First-principles data

rutile RuO2 | r2SCAN | width of the clear window above the lowest plasmon: 0.35 eV | width of the hyperbolic range of photon energy: 0.00 eV | chroma C*: 50 | lightness L*: 67 | redness a*: 41 | yellowness b*: 28
Sc6Bi5Te in No. 12 | r2SCAN | product of λ and the phonons' mean square energy in r2SCAN: 55 meV² | logarithmic mean energy of the phonons that couple in r2SCAN: 16.6 meV
Zr4NbC5 in No. 12 | r2SCAN | shear modulus: 187 GPa | Young's modulus: 448 GPa
Lu2Se2S in No. 71 | HSE06+D3 | theoretical least direct gap: 2.12 eV | density: 7.24 g/cm³ | energy above competing phases: 39 meV/atom